Computed values

formula  symmetry  system  method  remark  highest Γ-point phonon frequency [cm⁻¹]  expt.
AgAuCuSbTe₄  P222  in the AgAuCuVTe₄ lattice  PET-MAD-S 1.6 (machine-learned potential)  without LO-TO splitting  154  -
diamond (C)  -  under uniaxial strain of +2.4% in the [111] direction  PBEsol  without LO-TO splitting  1300  unstrained C (diamond, Fd-3m): highest zone-centre phonon = 1332 cm⁻¹ (single crystal, T2g, Raman)